Compound, Case, Theory, Remark, Result
surface reaction CH3CH2I_ads → CH2CH2I_ads + H_ads on Ir(111) with 7.8 × 10¹⁴ cm⁻² of preadsorbed CO, surface cell area 1.03 nm², RPBE//rev-vdW-DF2, "the layer rearranges into a higher form than its reference, and a lower one may exist; the barrier may be too high, as the path starts above the reactants' lowest state", activation barrier for the back reaction starting from separately adsorbed products 1.00 eV
SiH2I2* → SiH2I* + I* step on NiSi(111) with Ni/Si termination and a dmap precoverage of 1.9 nm⁻², "1.54 nm² cell, dmap: 1-dimethylamino-2-propoxide", RPBE//rev-vdW-DF2, the layer has a lower arrangement that the search missed, "activation barrier for the back reaction starting from separately adsorbed products 2.66 eV; transition-state level on the energy profile, with the gas-phase reactant as zero 0.45 eV"
surface reaction SiH3Cl_ad → SiH2Cl_ad + H_ad on Si-terminated MoSi2(112) (tetragonal phase) in the presence of 19.4 coadsorbed Mo per nm², surface cell area 1.24 nm², r²SCAN+rVV10//rev-vdW-DF2, "the same calculation in rev-vdW-DF2 missed its lab check on clean surfaces' barriers; an adsorbed state may be short-lived; the path may rise further; only an estimate, as no saddle converged", activation barrier for the back reaction starting from separately adsorbed products 2.79 eV
"bond-breaking step CH3CH2I* → CH2CH2I* + H* on oxygen-precovered molybdenum (110), 10.7 O nm⁻²", surface cell area 1.12 nm², r²SCAN+rVV10//rev-vdW-DF2, "the same calculation in rev-vdW-DF2 missed its lab check on clean surfaces' barriers; the layer rearranges into a higher form than its reference, and a lower one may exist; the layer rearranges into a lower form than its reference; the layer has a lower arrangement that the search missed; the barrier may be too high, as the path starts above the reactants' lowest state; further bonds break past the saddle", activation barrier for the back reaction starting from separately adsorbed products 0.93 eV